DFT results

With transition-state theory on rev-vdW-DF2//r²SCAN+rVV10, we obtain for the reaction SiH2Cl2(g) → SiH2Cl* + Cl* (dissociative adsorption) at two neighbouring top atoms (bare Si and bare Si) on otherwise H-passivated Si(111) surface (lateral cell area of 1.15 nm²) (remark: r2SCAN+rVV10 missed its lab check on barriers) a log10 r (r in s⁻¹ per free site), from the gas phase at 1 Torr and 400 °C of 4.2, a log10 r (r in s⁻¹ per free site), from the gas phase at 1 Torr and 600 °C of 3.6, a log10 r (r in s⁻¹ per free site), from the gas phase at 1 Torr and 800 °C of 3.3 and a log10 r (r in s⁻¹ per free site), from the gas phase at 1 Torr and 1000 °C of 3.1.
With transition-state theory on rev-vdW-DF2//r²SCAN+rVV10, we obtain for the reaction N-GaMe2* + NH3 → N-GaMe(NH2)* + CH4 (co-reactant's ligand exchange; following N-H* + GaMe3 → N-GaMe2* + CH4; the grafted Ga is bonded to one N and one NH2 of the surface) on β-Si3N4 (0001) surface with NH2 and NH densities of 6.0 and 6.0 nm⁻², respectively (lateral cell area of 1.50 nm²) (remark: r2SCAN+rVV10 missed its lab check on barriers) a log10 r (r in s⁻¹ per free site), from the gas phase at 1 Torr and 100 °C of -10.4, a log10 r (r in s⁻¹ per free site), from the gas phase at 1 Torr and 200 °C of -7.4, a log10 r (r in s⁻¹ per free site), from the gas phase at 1 Torr and 300 °C of -5.3, a log10 r (r in s⁻¹ per free site), from the gas phase at 1 Torr and 400 °C of -3.8, a log10(k/s⁻¹) from the adsorbed state at 100 °C of -5.2 and a log10(k/s⁻¹) from the adsorbed state at 200 °C of -1.2.
With transition-state theory on ωB97M-V//r²SCAN+rVV10 with a CCSD(T) cluster correction, we obtain for the reaction Si3H8(g) + H* → Si2H5* + SiH4(g) (exchange with a surface group; the molecule's Si atom gives one of its own H atoms to the leaving group, and takes the surface's) at a surface Ge atom next to Si on hydrogen-covered silicon (001) 2×1 surface (lateral cell area of 2.36 nm²) (remark: not checked against measurements) a log10 r (r in s⁻¹ per free site), from the gas phase at 1 Torr and 400 °C of -9.2, a log10 r (r in s⁻¹ per free site), from the gas phase at 1 Torr and 600 °C of -6.7, a log10 r (r in s⁻¹ per free site), from the gas phase at 1 Torr and 800 °C of -5.1, a log10 r (r in s⁻¹ per free site), from the gas phase at 1 Torr and 1000 °C of -4.0, a log10(k/s⁻¹) from the adsorbed state at 400 °C of -1.4 and a log10(k/s⁻¹) from the adsorbed state at 600 °C of 1.9.
Calculations on the etch step (*O)2SiF2 + PF3(g) → (*O)SiF3 + *OPF2 (PF3 breaking the Si-O back bond; once the site has reacted with 1 HF) on α-cristobalite SiO2(101) surface with 4.9 single silanols/nm² (1.63 nm² slab model) with transition-state theory on HSE06-D3(BJ)//r²SCAN+rVV10 with a ωB97M-V cluster correction (remark: r2SCAN+rVV10 missed its lab check on barriers) yield a log₁₀ of the barrier-crossing rate (s⁻¹ per free site) from the gas phase at 25 °C and 1 Torr of -29.1, a log₁₀ of the barrier-crossing rate (s⁻¹ per free site) from the gas phase at 250 °C and 1 Torr of -16.6, a log₁₀ of the barrier-crossing rate (s⁻¹ per free site) from the gas phase at 600 °C and 1 Torr of -9.7, a log10(k/s⁻¹) for barrier crossing from the adsorbed state at 25 °C of -22.6, a log10(k/s⁻¹) for barrier crossing from the adsorbed state at 250 °C of -8.5 and a log10(k/s⁻¹) for barrier crossing from the adsorbed state at 600 °C of -1.0.
Calculations on the reaction Si2H6(g) → Si2H5* + H* (dissociative adsorption) at two bonded surface atoms (bare Ge and bare Ge) on otherwise H-passivated Ge(110) surface (lateral cell area of 1.36 nm²) with transition-state theory on HSE06-D3(BJ)//r²SCAN+rVV10 with a ωB97M-V cluster correction (remark: r2SCAN+rVV10 missed its lab check on barriers) yield a log10 r (r in s⁻¹ per free site), from the gas phase at 1 Torr and 300 °C of -1.7, a log10 r (r in s⁻¹ per free site), from the gas phase at 1 Torr and 400 °C of -1.2, a log10 r (r in s⁻¹ per free site), from the gas phase at 1 Torr and 500 °C of -0.8, a log10(k/s⁻¹) from the adsorbed state at 300 °C of 4.5, a log10(k/s⁻¹) from the adsorbed state at 400 °C of 5.6 and a log10(k/s⁻¹) from the adsorbed state at 500 °C of 6.4.
With transition-state theory on HSE06-D3(BJ)//r²SCAN+rVV10, we obtain for the etch step CH3F(g) → CH3 (on 1 N) + F (on 1 Ga) (CH3F breaking its C-F bond) on bare GaN(10-10) (0.99 nm² cell) (remark: not checked against measurements) a log₁₀ of the barrier-crossing rate (s⁻¹ per free site) from the gas phase at 25 °C and 1 Torr of -12.5, a log₁₀ of the barrier-crossing rate (s⁻¹ per free site) from the gas phase at 250 °C and 1 Torr of -6.0, a log₁₀ of the barrier-crossing rate (s⁻¹ per free site) from the gas phase at 600 °C and 1 Torr of -2.3, a log10(k/s⁻¹) for barrier crossing from the adsorbed state at 25 °C of -11.3, a log10(k/s⁻¹) for barrier crossing from the adsorbed state at 250 °C of -1.1 and a log10(k/s⁻¹) for barrier crossing from the adsorbed state at 600 °C of 4.4.
With transition-state theory on r²SCAN+rVV10, we obtain for the reaction C2H4(g) → C2H4* (addition to dangling bonds; one C atom bonds to each site) at an atom of a step's edge and the lower terrace's nearest (bare C and bare Si) on H-precovered 4H-SiC(0001) surface with bilayer steps, bare only where the reaction needs open sites (lateral cell area of 2.62 nm²) (remark: this method missed its lab check on barriers) a log10 r (r in s⁻¹ per free site), from the gas phase at 1 Torr and 1100 °C of 3.3, a log10 r (r in s⁻¹ per free site), from the gas phase at 1 Torr and 1350 °C of 3.4 and a log10 r (r in s⁻¹ per free site), from the gas phase at 1 Torr and 1600 °C of 3.4.